Within r²SCAN+rVV10 with HSE06 band edges, hexagonal BaAgSb(10-10) on a rhombohedral NaHoS2(0001) substrate (remark: 4f levels left out) is found to have a valence band offset Ev(BaAgSb) − Ev(NaHoS2) of 2.03 eV and a conduction band offset Ec(BaAgSb) − Ec(NaHoS2) of -0.725 eV.
cubic indium phosphide (110) on a cubic cadmium telluride (110) substrate was studied in r²SCAN+rVV10 with HSE06 band edges, where its valence band offset Ev(InP) − Ev(CdTe) equals 0.107 eV and its conduction band offset Ec(InP) − Ec(CdTe) equals 0.197 eV.
chalcopyrite-type CuPN2(110) on a hexagonal tungsten diselenide (0001) substrate, coincidence cell 2 was studied in r²SCAN+rVV10 with HSE06 band edges, where its valence band offset Ev(CuPN2) − Ev(WSe2) equals -0.951 eV and its conduction band offset Ec(CuPN2) − Ec(WSe2) equals 0.922 eV.
cubic gallium antimonide (110) on a cubic copper tantalum sulfide (110) substrate was studied in r²SCAN+rVV10 with HSE06 band edges, where its valence band offset Ev(GaSb) − Ev(Cu3TaS4) equals 1.21 eV and its conduction band offset Ec(GaSb) − Ec(Cu3TaS4) equals -1.02 eV.
Within r²SCAN+rVV10 with HSE06 band edges, trigonal CaCd2P2(0001) on a hexagonal SrIn2P2(0001) substrate is found to have a valence band offset Ev(CaCd2P2) − Ev(SrIn2P2) of -0.281 eV and a conduction band offset Ec(CaCd2P2) − Ec(SrIn2P2) of 0.335 eV.
Within r²SCAN+rVV10 with HSE06 band edges, orthorhombic strontium carbonate (100) on a palmierite-type barium orthovanadate (0001) substrate, coincidence cell 2 is found to have a valence band offset Ev(SrCO3) − Ev(Ba3V2O8) of -0.440 eV and a conduction band offset Ec(SrCO3) − Ec(Ba3V2O8) of 0.620 eV.
Within r²SCAN+rVV10 with HSE06 band edges, monoclinic lanthanum disilicate (011) on an orthorhombic lanthanum gallate (100) substrate, coincidence cell 2 is found to have a valence band offset Ev(La2Si2O7) − Ev(LaGaO3) of -0.313 eV and a conduction band offset Ec(La2Si2O7) − Ec(LaGaO3) of 1.13 eV.
In experiments on the interface of Si with GaSb, the valence band offset is 0.05 eV (in size, photoemission) and the conduction band offset is 0.49 eV (Si's edge is the higher, (110) face, amorphous Si on GaSb(110), staggered gaps, photoemission). Within r²SCAN+rVV10 with HSE06 band edges, cubic silicon(110) on a cubic gallium antimonide (110) substrate, coincidence cell 2 is found to have a valence band offset Ev(Si) − Ev(GaSb) of -0.202 eV and a conduction band offset Ec(Si) − Ec(GaSb) of 0.300 eV.
Within r²SCAN+rVV10 with HSE06 band edges, cubic aluminum phosphide (110) on a fluorite-type uranium dinitride (110) substrate is found to have a valence band offset Ev(AlP) − Ev(UN2) of 0.766 eV and a conduction band offset Ec(AlP) − Ec(UN2) of 1.69 eV.
P63/mmc LaSeF(10-10) on P4/nmm BaHCl(101) was studied in r²SCAN+rVV10 with HSE06 band edges, where its valence band offset Ev(LaSeF) − Ev(BaHCl) equals 0.843 eV and its conduction band offset Ec(LaSeF) − Ec(BaHCl) equals -1.14 eV.
rhombohedral IGZO(11-20) on an orthorhombic LaAsTe(001) substrate was studied in r²SCAN+rVV10 with HSE06 band edges, where its valence band offset Ev(InGaZnO4) − Ev(LaAsTe) equals -2.96 eV and its conduction band offset Ec(InGaZnO4) − Ec(LaAsTe) equals -0.428 eV.
P41212 TeO2(101) on Pna21 BeSiN2(010) was studied in r²SCAN+rVV10 with HSE06 band edges, where its valence band offset Ev(TeO2) − Ev(BeSiN2) equals -1.04 eV and its conduction band offset Ec(TeO2) − Ec(BeSiN2) equals -3.42 eV.
cubic indium antimonide (110) on a tin selenide (100) [Pnma] substrate, coincidence cell 2 was studied in r²SCAN+rVV10 with HSE06 band edges, where its valence band offset Ev(InSb) − Ev(SnSe) equals -0.0633 eV.
Within r²SCAN+rVV10 with HSE06 band edges, tetragonal mercuric iodide (001) on an orthorhombic dicalcium stannide (100) substrate is found to have a valence band offset Ev(HgI2) − Ev(Ca2Sn) of -1.77 eV and a conduction band offset Ec(HgI2) − Ec(Ca2Sn) of -0.378 eV.
Within r²SCAN+rVV10 with HSE06 band edges, orthorhombic zinc orthostannate (100) [spinel (110)] on a trigonal BaMg2P2(10-11) substrate is found to have a valence band offset Ev(Zn2SnO4) − Ev(BaMg2P2) of -2.29 eV and a conduction band offset Ec(Zn2SnO4) − Ec(BaMg2P2) of -1.23 eV.
Within r²SCAN+rVV10 with HSE06 band edges, cubic magnesium stannide (111) on a cubic sodium bromide (100) substrate is found to have a valence band offset Ev(Mg2Sn) − Ev(NaBr) of 4.50 eV and a conduction band offset Ec(Mg2Sn) − Ec(NaBr) of -0.792 eV.
P63mc ZnS(10-10) [4H polytype] on Pnma SrH2(001) was studied in r²SCAN+rVV10 with HSE06 band edges, where its valence band offset Ev(ZnS) − Ev(SrH2) equals 0.762 eV and its conduction band offset Ec(ZnS) − Ec(SrH2) equals -0.00676 eV.
cubic beryllium selenide (110) on a tetragonal lead titanate (100) substrate was studied in r²SCAN+rVV10 with HSE06 band edges, where its valence band offset Ev(BeSe) − Ev(PbTiO3) equals 1.13 eV and its conduction band offset Ec(BeSe) − Ec(PbTiO3) equals 1.61 eV.
tetragonal calcium peroxide (001) on a cubic cadmium telluride (100) substrate was studied in r²SCAN+rVV10 with HSE06 band edges, where its valence band offset Ev(CaO2) − Ev(CdTe) equals -1.68 eV and its conduction band offset Ec(CaO2) − Ec(CdTe) equals 2.14 eV.
Within r²SCAN+rVV10 with HSE06 band edges, cubic sodium bromide (110) on a rhombohedral alumina(0001) substrate is found to have a valence band offset Ev(NaBr) − Ev(Al2O3) of 1.02 eV and a conduction band offset Ec(NaBr) − Ec(Al2O3) of -1.84 eV.
Within r²SCAN+rVV10 with HSE06 band edges, F-43m CuBr(110) on P63/mmc MgMoN2(10-12) is found to have a valence band offset Ev(CuBr) − Ev(MgMoN2) of -1.05 eV and a conduction band offset Ec(CuBr) − Ec(MgMoN2) of -0.146 eV.
ferroelectric orthorhombic zirconia(100) on a triclinic calcium pyrovanadate (101) substrate was studied in r²SCAN+rVV10 with HSE06 band edges, where its valence band offset Ev(ZrO2) − Ev(Ca2V2O7) equals 0.563 eV and its conduction band offset Ec(ZrO2) − Ec(Ca2V2O7) equals 1.55 eV.
P4/nmm BiOBr(001) on I-4 Cu2ZnSnS4(001), fit 2 was studied in r²SCAN+rVV10 with HSE06 band edges, where its valence band offset Ev(BiOBr) − Ev(Cu2ZnSnS4) equals -2.66 eV and its conduction band offset Ec(BiOBr) − Ec(Cu2ZnSnS4) equals -1.20 eV.
pyrochlore calcium pyroniobate (110) on a cubic cadmium selenide (110) substrate was studied in r²SCAN+rVV10 with HSE06 band edges, where its valence band offset Ev(Ca2Nb2O7) − Ev(CdSe) equals -0.614 eV and its conduction band offset Ec(Ca2Nb2O7) − Ec(CdSe) equals 0.922 eV.
monoclinic HgCdO2(100) on a hexagonal cadmium sulfide (11-20) substrate was studied in r²SCAN+rVV10 with HSE06 band edges, where its valence band offset Ev(HgCdO2) − Ev(CdS) equals 0.198 eV and its conduction band offset Ec(HgCdO2) − Ec(CdS) equals -0.142 eV.
R-3m KYS2(10-14) on Fm-3m ThO2(110), fit 2 was studied in r²SCAN+rVV10 with HSE06 band edges, where its valence band offset Ev(KYS2) − Ev(ThO2) equals 1.64 eV and its conduction band offset Ec(KYS2) − Ec(ThO2) equals -1.13 eV.
Within r²SCAN+rVV10 with HSE06 band edges, I41/a CaZnF4(001) on Pnma GeSe(001) is found to have a valence band offset Ev(CaZnF4) − Ev(GeSe) of -5.52 eV and a conduction band offset Ec(CaZnF4) − Ec(GeSe) of 0.967 eV.
Within r²SCAN+rVV10 with HSE06 band edges, rhombohedral magnesium cyanamide (01-12) on a hexagonal BaAgSb(0001) substrate, coincidence cell 2 is found to have a valence band offset Ev(MgCN2) − Ev(BaAgSb) of -4.91 eV and a conduction band offset Ec(MgCN2) − Ec(BaAgSb) of -0.234 eV.
monoclinic gallium oxide (100) on a tetragonal InGaAs2(100) [zincblende (110)] substrate, coincidence cell 2 was studied in r²SCAN+rVV10 with HSE06 band edges, where its valence band offset Ev(Ga2O3) − Ev(InGaAs2) equals -2.88 eV and its conduction band offset Ec(Ga2O3) − Ec(InGaAs2) equals 0.733 eV.
orthorhombic ruthenium diantimonide (010) on a hexagonal tungsten diselenide (0001) substrate was studied in r²SCAN+rVV10 with HSE06 band edges, where its valence band offset Ev(RuSb2) − Ev(WSe2) equals -0.215 eV and its conduction band offset Ec(RuSb2) − Ec(WSe2) equals -1.11 eV.
P63/mmc Na3P(0001) on R-3c Al2O3(0001) was studied in r²SCAN+rVV10 with HSE06 band edges, where its valence band offset Ev(Na3P) − Ev(Al2O3) equals 2.63 eV and its conduction band offset Ec(Na3P) − Ec(Al2O3) equals -4.41 eV.
Within r²SCAN+rVV10 with HSE06 band edges, cubic HfPdSn(110) on an orthorhombic platinum dioxide (010) substrate is found to have a valence band offset Ev(HfPdSn) − Ev(PtO2) of 1.05 eV and a conduction band offset Ec(HfPdSn) − Ec(PtO2) of -0.479 eV.